First-principles data

We ran PBEsol on Cs2SnTeO6 (R3) and found that its incompressibility is 31 GPa.
When GaBNSb (P3m1) is calculated with PET-OMat-S (machine-learned potential), the incompressibility is 95 GPa.
We ran PBEsol on orthorhombic Hf2V2C3N (Pmmm, orthorhombic) and found that its incompressibility is 263 GPa.
We ran PBEsol on La3LuN2Se2F2 (Cm) and found that its incompressibility is 63 GPa.
We ran PBEsol on trigonal Hf6N2O (P-31m, trigonal) and found that its incompressibility is 191 GPa.
When orthorhombic Ba2HfOS3 (Immm, orthorhombic) is calculated with HSE06, the incompressibility is 73 GPa.
We ran rev-vdW-DF2 on rhombohedral Pt3Te4Se2 (R3, rhombohedral) and found that its incompressibility is 53 GPa.
We ran PBEsol on cubic magnesium copper boride (Mg2Cu6B) (Fm-3m, cubic) and found that its incompressibility is 123 GPa.